{"compound": "monoclinic (P21/c) ZrO2 with Gd on 12.5% of the cation sites, Ce on 6.25% of the cation sites and compensating vacancies on 3.12% of the O sites", "system": "stress-free, one quasi-random Zr26Gd4Ce2O62 cell", "method": "DFT (PBEsol)", "direction-averaged clamped-strain static permittivity": 21.3, "lowest principal static κ at fixed strain": 19.0, "intermediate principal static κ at fixed strain": 21.3, "maximum principal value of the clamped static dielectric tensor (constant strain)": 23.6}
{"compound": "monoclinic ZrO₂, space group P21/c, doped with aluminum (6.25% of cation sites) and containing 1.56% compensating oxygen vacancies", "system": "in-plane cell vectors of the polar phase's (001) plane scaled by +3% biaxial strain, own orientation of lowest energy, one special quasi-random Zr₃₀Al₂O₆₃ cell", "method": "DFT (r2SCAN)", "remark": "not checked against measurements", "direction-averaged clamped-strain static permittivity": 19.6, "out-of-plane static dielectric constant at constant strain, long and twofold axes lying in the film plane": 21.4, "ε∞ (mean)": 4.71, "lowest principal static κ at fixed strain": 16.8, "intermediate principal static κ at fixed strain": 20.2, "maximum principal value of the clamped static dielectric tensor (constant strain)": 21.9}
{"compound": "Pca2₁ Hf₀.₅Zr₀.₅O₂ with 6.25% B on cation sites, compensated by vacancies on 1.56% of O sites", "system": "fully relaxed, single Hf₁₅Zr₁₅B₂O₆₃ SQS", "method": "DFT (r2SCAN)", "direction-averaged clamped-strain static permittivity": 23.4, "long-axis (a) static dielectric constant, strain-clamped": 19.3, "low-frequency dielectric constant along [010], clamped cell": 24.4, "εc at fixed strain (static, polar axis)": 26.4}
{"compound": "tetragonal P42/nmc HfO₂ with Ta substituting 3.12% of the cation sites and N substituting 1.56% of the anion sites", "system": "fully relaxed, single Hf₃₁TaO₆₃N SQS", "method": "DFT (PBEsol)", "remark": "the same calculation in r2SCAN+rVV10 missed its lab check; the tetragonal cell is distorted, and is tetragonal only on average; the cell is held, and may deform if free; functionals disagree widely", "direction-averaged clamped-strain static permittivity": 29.3, "lowest principal static κ at fixed strain": 18.7, "intermediate principal static κ at fixed strain": 27.7, "maximum principal value of the clamped static dielectric tensor (constant strain)": 41.4}
{"compound": "SrTiO₃ in the perovskite structure with 1 La and 1 Al substituting for Sr and Ti, respectively, per 4 f.u.", "system": "lowest arrangement found, (111) film at +2% biaxial strain, space group P1, pseudocubic axes a ≤ b ≤ c, single domain at 0 K and fixed strain", "method": "DFT (PBEsol)", "remark": "the same calculation in r2SCAN+rVV10 missed its lab check; functionals disagree on how polar it is; for one orientation of the dopants; the cell is polar, so this may be a frozen ferroelectric's response; omits the quantum motion that keeps real SrTiO3 non-polar", "mean static dielectric constant ε0": 111, "static k value in the film thickness direction": 95.5, "static k-value in the a direction": 143, "static relative permittivity along the b axis": 93.2, "c-axis static dielectric constant": 97.9}
{"compound": "P21/c monoclinic phase of Hf₀.₅Zr₀.₅O₂ with Ga dopants on 12.5% of cation sites and Ta co-dopants on 12.5%", "system": "fully relaxed, single Hf₁₂Zr₁₂Ga₄Ta₄O₆₄ SQS", "method": "DFT-LDA", "direction-averaged clamped-strain static permittivity": 19.7, "lowest principal static κ at fixed strain": 16.5, "intermediate principal static κ at fixed strain": 20.5, "maximum principal value of the clamped static dielectric tensor (constant strain)": 22.1}
{"compound": "polar orthorhombic (Pca21) ZrO2", "system": "(011) film at 0% biaxial strain", "method": "DFT (r2SCAN)", "remark": "not checked against measurements", "direction-averaged clamped-strain static permittivity": 25.8, "ε⊥ (static, normal to the film plane, fixed strain)": 27.8, "ε∞ (mean)": 5.04, "long-axis (a) static dielectric constant, strain-clamped": 21.9, "low-frequency dielectric constant along [010], clamped cell": 28.0, "εc at fixed strain (static, polar axis)": 27.6}
{"compound": "Pca2₁ Hf₀.₅Zr₀.₅O₂ with 6.25% Ho on cation sites, compensated by vacancies on 1.56% of O sites", "system": "fully relaxed, single Hf₁₅Zr₁₅Ho₂O₆₃ SQS", "method": "DFT-LDA", "direction-averaged clamped-strain static permittivity": 22.8, "long-axis (a) static dielectric constant, strain-clamped": 19.9, "low-frequency dielectric constant along [010], clamped cell": 24.4, "εc at fixed strain (static, polar axis)": 24.1}
{"compound": "B-doped anatase TiO₂ with 2 B substituting for Ti and 1 oxygen vacancy per 16 formula units", "system": "lowest in energy of the arrangements tried, relaxed to σij = 0, P1̄ space group, ideal anatase frame with a ≤ b, one domain, fixed-strain response at 0 K", "method": "r²SCAN+rVV10 with PBEsol's Born charges and ε∞", "remark": "this method missed its lab check", "mean static dielectric constant ε0": 32.4, "static k-value in the a direction": 38.7, "static relative permittivity along the b axis": 36.3, "c-axis static dielectric constant": 22.2}
{"compound": "P21/c monoclinic phase of ZrO₂ with In dopants on 3.12% of cation sites and Ta co-dopants on 3.12%", "system": "fully relaxed, single Zr₃₀InTaO₆₄ SQS", "method": "r²SCAN+rVV10", "direction-averaged clamped-strain static permittivity": 19.9, "lowest principal static κ at fixed strain": 16.2, "intermediate principal static κ at fixed strain": 21.0, "maximum principal value of the clamped static dielectric tensor (constant strain)": 22.6}
{"compound": "tetragonal (P42/nmc) Hf0.5Zr0.5O2 with Ce on 6.25% of the cation sites", "system": "clamped to the polar phase's (001) plane at -1% biaxial strain, in its own lowest orientation, one quasi-random Hf15Zr15Ce2O64 cell", "method": "DFT (r2SCAN)", "remark": "the same calculation in r2SCAN+rVV10 missed its lab check", "direction-averaged clamped-strain static permittivity": 60.7, "static relative permittivity perpendicular to the film plane, strain held fixed, 4-fold axis lying in the plane": 86.4, "lowest principal static κ at fixed strain": 18.9, "intermediate principal static κ at fixed strain": 75.3, "maximum principal value of the clamped static dielectric tensor (constant strain)": 88.1}
{"compound": "Ti-substituted ZrO₂ (monoclinic, P21/c) with a Ti cation fraction of 6.25%", "system": "in-plane cell vectors of the polar phase's (111) plane scaled by -2% biaxial strain, own orientation of lowest energy, one special quasi-random Zr₃₀Ti₂O₆₄ cell", "method": "DFT (r2SCAN)", "remark": "not checked against measurements; the monoclinic phase is strongly distorted", "direction-averaged clamped-strain static permittivity": 23.4, "strain-clamped static permittivity along the film normal, long axis at ~55° and twofold axis at ~55° to the normal, normal within its acute angle": 21.5, "ε∞ (mean)": 4.93, "lowest principal static κ at fixed strain": 17.1, "intermediate principal static κ at fixed strain": 23.4, "maximum principal value of the clamped static dielectric tensor (constant strain)": 29.8}
{"compound": "Pca2₁ ZrO₂ with 9.38% Cd on cation sites, compensated by vacancies on 4.69% of O sites", "system": "fully relaxed, single Zr₂₉Cd₃O₆₁ SQS", "method": "DFT (r2SCAN)", "remark": "the polar phase is strongly distorted; linear only in small fields", "direction-averaged clamped-strain static permittivity": 31.2, "long-axis (a) static dielectric constant, strain-clamped": 24.8, "low-frequency dielectric constant along [010], clamped cell": 28.5, "εc at fixed strain (static, polar axis)": 40.4}
{"compound": "Pca2₁ Hf₀.₅Zr₀.₅O₂ with 12.5% Ga on cation sites, compensated by vacancies on 3.12% of O sites", "system": "(001) film, biaxial strain ε = -2%, one quasi-random cation arrangement in a Hf₁₄Zr₁₄Ga₄O₆₂ cell", "method": "r²SCAN+rVV10", "remark": "not checked against measurements", "direction-averaged clamped-strain static permittivity": 22.8, "ε⊥ (static, normal to the film plane, fixed strain)": 27.2, "ε∞ (mean)": 4.76, "long-axis (a) static dielectric constant, strain-clamped": 19.3, "low-frequency dielectric constant along [010], clamped cell": 22.0, "εc at fixed strain (static, polar axis)": 27.2}
{"compound": "monoclinic HfO₂, space group P21/c, doped with gadolinium (6.25% of cation sites) and containing 1.56% compensating oxygen vacancies", "system": "in-plane cell vectors of the polar phase's (111) plane scaled by +2% biaxial strain, own orientation of lowest energy, one special quasi-random Hf₃₀Gd₂O₆₃ cell", "method": "DFT (r2SCAN)", "remark": "not checked against measurements", "direction-averaged clamped-strain static permittivity": 18.4, "static permittivity normal to the film at fixed strain, with its long axis at about 55° to the film's normal, its twofold axis at about 55° to the film's normal and the normal within its obtuse angle": 19.1, "ε∞ (mean)": 4.62, "lowest principal static κ at fixed strain": 15.4, "intermediate principal static κ at fixed strain": 19.6, "maximum principal value of the clamped static dielectric tensor (constant strain)": 20.2}
{"compound": "P42/nmc tetragonal HfO₂, Mg on 3.12% of cation sites, compensating O vacancies on 1.56% of O sites", "system": "in-plane cell vectors of the polar phase's (001) plane scaled by -3% biaxial strain, own orientation of lowest energy, one special quasi-random Hf₃₁MgO₆₃ cell", "method": "r²SCAN+rVV10", "remark": "this method missed its lab check; the tetragonal cell is distorted, and is tetragonal only on average", "direction-averaged clamped-strain static permittivity": 27.9, "out-of-plane static dielectric constant at fixed strain, with the fourfold axis along the film normal": 18.3, "lowest principal static κ at fixed strain": 18.2, "intermediate principal static κ at fixed strain": 26.9, "maximum principal value of the clamped static dielectric tensor (constant strain)": 38.6}
{"compound": "P42/nmc tetragonal ZrO₂, Ga on 6.25% of cation sites, compensating O vacancies on 1.56% of O sites", "system": "in-plane cell vectors of the polar phase's (111) plane scaled by +1% biaxial strain, own orientation of lowest energy, one special quasi-random Zr₃₀Ga₂O₆₃ cell", "method": "DFT (PBEsol)", "remark": "the same calculation in r2SCAN+rVV10 missed its lab check", "direction-averaged clamped-strain static permittivity": 52.3, "static κ normal to the film at fixed strain, fourfold axis about 55° off the film normal": 38.2, "lowest principal static κ at fixed strain": 20.6, "intermediate principal static κ at fixed strain": 51.5, "maximum principal value of the clamped static dielectric tensor (constant strain)": 84.9}
{"compound": "rutile TiO2 with 2 Al for Ti and 1 O vacancy in 16 formula units", "system": "lowest arrangement found, (110) film at -1% biaxial strain, space group Fmm2, the ideal rutile cell's axes a ≤ b, single domain at 0 K and fixed strain", "method": "DFT-LDA", "remark": "the same calculation in r2SCAN+rVV10 missed its lab check; the rutile cell can't hold a distortion that may lower it; functionals disagree on how polar it is; for one orientation of the dopants; the cell is polar, so this may be a frozen ferroelectric's response; undoped rutile TiO2 comes out much too soft", "mean static dielectric constant ε0": 127, "static k value in the film thickness direction": 132, "static k-value in the a direction": 87.3, "static relative permittivity along the b axis": 87.3, "c-axis static dielectric constant": 208}
{"compound": "polar orthorhombic ZrO₂ with both Sn substitution (3.12% of cation sites) and uncompensated O-site vacancies (3.12% of O sites)", "system": "fully relaxed, single Zr₃₁SnO₆₂ SQS", "method": "hybrid DFT (HSE06)", "remark": "not checked against measurements", "direction-averaged clamped-strain static permittivity": 26.6, "ε∞ (mean)": 5.00, "long-axis (a) static dielectric constant, strain-clamped": 23.1, "low-frequency dielectric constant along [010], clamped cell": 28.0, "εc at fixed strain (static, polar axis)": 28.7}
{"compound": "monoclinic (P21/c) ZrO2 with Ba on 3.12% of the cation sites and compensating vacancies on 1.56% of the O sites", "system": "clamped to the polar phase's (001) plane at +2% biaxial strain, in its own lowest orientation, one quasi-random Zr31BaO63 cell", "method": "DFT (PBEsol)", "remark": "not checked against measurements", "direction-averaged clamped-strain static permittivity": 20.9, "out-of-plane static dielectric constant at constant strain, long and twofold axes lying in the film plane": 23.3, "ε∞ (mean)": 5.25, "lowest principal static κ at fixed strain": 17.7, "intermediate principal static κ at fixed strain": 21.5, "maximum principal value of the clamped static dielectric tensor (constant strain)": 23.4}
{"compound": "tetragonal ZrO₂:Lu,Ta (P42/nmc, 3.12% Lu and 3.12% Ta relative to all cations)", "system": "fully relaxed, single Zr₃₀LuTaO₆₄ SQS", "method": "DFT (PBEsol)", "remark": "the same calculation in r2SCAN+rVV10 missed its lab check; functionals disagree widely", "direction-averaged clamped-strain static permittivity": 59.5, "lowest principal static κ at fixed strain": 20.3, "intermediate principal static κ at fixed strain": 76.5, "maximum principal value of the clamped static dielectric tensor (constant strain)": 81.7}
{"compound": "BaTiO₃ perovskite with 2 Nb on Ti sites and 1 barium vacancy per 8 f.u.", "system": "Cm symmetry, lowest in energy of the configurations tested, zero-stress cell, axes apc ≤ bpc ≤ cpc, single domain at constant strain and 0 K", "method": "DFT (PBEsol)", "remark": "the same calculation in r2SCAN+rVV10 missed its lab check; the cell is polar, so this may be a frozen ferroelectric's response", "mean static dielectric constant ε0": 88.5, "static k-value in the a direction": 78.3, "static relative permittivity along the b axis": 78.3, "c-axis static dielectric constant": 109}
{"compound": "Si-substituted Hf₀.₅Zr₀.₅O₂ (monoclinic, P21/c) with a Si cation fraction of 6.25%", "system": "in-plane cell vectors of the polar phase's (001) plane scaled by -3% biaxial strain, own orientation of lowest energy, one special quasi-random Hf₁₅Zr₁₅Si₂O₆₄ cell", "method": "DFT (PBEsol)", "remark": "not checked against measurements; the monoclinic phase is strongly distorted", "direction-averaged clamped-strain static permittivity": 19.9, "ε⊥ at constant strain (long axis ∥ film normal, twofold axis in the film plane)": 18.1, "ε∞ (mean)": 5.06, "lowest principal static κ at fixed strain": 17.0, "intermediate principal static κ at fixed strain": 18.7, "maximum principal value of the clamped static dielectric tensor (constant strain)": 23.9}
{"compound": "P21/c monoclinic phase of HfO₂ with Al dopants on 12.5% of cation sites and Ta co-dopants on 12.5%", "system": "fully relaxed, single Hf₂₄Al₄Ta₄O₆₄ SQS", "method": "DFT (r2SCAN)", "direction-averaged clamped-strain static permittivity": 19.1, "lowest principal static κ at fixed strain": 16.1, "intermediate principal static κ at fixed strain": 19.7, "maximum principal value of the clamped static dielectric tensor (constant strain)": 21.5}